Simulation summary

| compound | symmetry | case | theory | result |
|---|---|---|---|---|
| Ni9PtFeMn | P4mm | ε_biax = -1.2% in the (001) plane | PBEsol | electronic density of states near the Fermi level (within about 0.4 eV) 1.197 states/eV per atom; spin polarisation near the Fermi level -28.17 %; largest local magnetic moment (spin contribution) 3.163 μ_B; ΔE vs. the undeformed cell 2.875 meV/atom; average in-plane stress (tensile positive) -3.515 GPa |
| PtTe2O6F2 | P-3 | - | r2SCAN+rVV10 | electronic density of states near the Fermi level (within about 0.4 eV) 0.414 states/eV per atom |